First-principles data

- TaNb3N4 (P-6m2), (40-41) surface: r2SCAN meta-GGA γ_surf 3.03 J/m²
- Ti-Pd compound TiPd₁₂ (Im3̄, #204), (110) slab: r2SCAN meta-GGA γ_surf 1.59 J/m²
- Pb₂InTe₂Br (021) (Cmcm, #63): r2SCAN+rVV10 γ_surf 0.30 J/m²
- scandium nickel silicide (ScNi₄Si) (P6₃/mmc, #194), (213̄0) slab, NM calculation: r2SCAN meta-GGA γ_surf 2.07 J/m²
- Bi2Ga4O9 (Pbam), (201) surface: r2SCAN meta-GGA γ_surf 1.03 J/m²
- Sm3Ni3Sb4 (I-43d), (111) surface, no spin: r2SCAN meta-GGA γ_surf 1.16 J/m²
- MgBe3SiN4 (P21/m), (001) surface: r2SCAN meta-GGA γ_surf 1.04 J/m²
- Pr-Mg-Ni compound Pr₄MgNi (F4̄3m, #216), (100) slab, NM calculation: r2SCAN meta-GGA γ_surf 0.94 J/m²
- calcium antimonide (Ca₂Sb) (I4/mmm, #139), (110) slab: r2SCAN meta-GGA γ_surf 0.61 J/m²
- BaBeGeO₄ (011) (P2₁/c, #14): r2SCAN meta-GGA γ_surf 0.82 J/m²
- In2Si4O9 (P63/m), (12-30) surface: r2SCAN meta-GGA γ_surf 0.92 J/m²
- α-bismuth niobate (100): r2SCAN meta-GGA γ_surf 0.80 J/m²
- Ag3Pb2Ge3P6 (I-43m), (110) surface: r2SCAN meta-GGA γ_surf 0.79 J/m²
- 15R-silicon carbide (101̄1): r2SCAN meta-GGA (remark: may be polar) γ_surf 3.46 J/m² [measured: SiC (hexagonal, P63mc): mean surface energy 3 J/m²]
- Sr8Hf3Ge5O24 (I4/mmm), (101) surface: r2SCAN meta-GGA γ_surf 1.29 J/m²
- zirconium silver hydride (ZrAgH) (P4/nmm, #129), (001) slab: r2SCAN meta-GGA γ_surf 1.22 J/m²
- thallium zinc oxide (Tl₂ZnO₄) (Fd3̄m, #227), (110) slab: r2SCAN meta-GGA γ_surf 0.78 J/m²
- Nb₃V₂Ge₃C (213̄0) (P6₃/mcm, #193): r2SCAN+rVV10 γ_surf 2.36 J/m²
- La2Ni3 (Cmce), (131) surface, no spin: r2SCAN meta-GGA γ_surf 0.96 J/m²
- MgCd₃Sb₈Si₂Br₁₆ (101̄3) (P3m1, #156): r2SCAN+rVV10 (remark: may be polar) γ_surf 0.29 J/m²
- PtTcP8F24 (P-43m), (110) surface: r2SCAN+rVV10 (remark: perhaps lowered by a distortion) γ_surf 0.08 J/m²
- Zn₄PS₂Br (101) (I4̄2m, #121): r2SCAN meta-GGA (remark: may be polar) γ_surf 0.62 J/m²
- Co₂SiP (111̄) (C2/m, #12), NM calculation: r2SCAN meta-GGA γ_surf 1.65 J/m²
- zirconium ruthenium nitride (Zr₈Ru₂N₅) (P4/mmm, #123), (001) slab: r2SCAN meta-GGA γ_surf 1.52 J/m²
- nickel boride (Ni₁₇B₈) (Fm3̄m, #225), (331) slab, NM calculation: r2SCAN meta-GGA γ_surf 2.12 J/m²
- kotoite-type magnesium orthoborate (011): r2SCAN meta-GGA γ_surf 0.92 J/m²
- Hf-Ta-W compound Hf₂TaW₃ (P6₃/mmc, #194), (112̄2) slab: r2SCAN meta-GGA γ_surf 2.90 J/m²
- T′-praseodymium cuprate (101) (I4/mmm, #139): r2SCAN+U+rVV10 γ_surf 1.31 J/m²
- Ti₅Ge₄N₃ (0001) (R3̄m, #166): r2SCAN meta-GGA γ_surf 1.07 J/m²
- hafnium zirconium nitride (Hf₅Zr₂N₂) (C2/m, #12), (101̄) slab: r2SCAN meta-GGA γ_surf 1.86 J/m²
- Ra₄CuAsS₃ (101̄5) (P3̄m1, #164): r2SCAN meta-GGA (remark: may be polar) γ_surf 0.48 J/m²
- Pb4Nb3Se6 (P31m), (0001) surface: r2SCAN+rVV10 γ_surf 0.25 J/m²